Simulation summary

1. Ag7Al [Fm-3m]: r2SCAN volume 17.0 Å³ per atom
2. C15H15F3N4O2 [P-1]: r2SCAN+rVV10 shifted to the HSE06 gap onset of direct absorption at 1 per μm 3.37 eV, computed onset above band gap 0.02 eV, onset of direct absorption at 10 per μm 3.38 eV, direct absorption at 589 nm 0.00 per μm, efficiency of an ideal solar cell 0.5 μm thick by direct absorption 1.9 %
3. LiCaAl3N4 [I41/a]: r2SCAN + spin-orbit coupling valence spin splitting 0.00 meV, valence spin splitting coefficient α 0.00 eV Å, conduction spin splitting 0.00 meV, conduction spin splitting coefficient α 0.00 eV Å
4. C8H20AlNO [P-1]: r2SCAN+rVV10 electron mass (at 21° from [1−11]) 0.67 m_e, electron mass (at 20° from [10−1]) 1.5 m_e, electron mass (at 11° from [111]) 2.7 m_e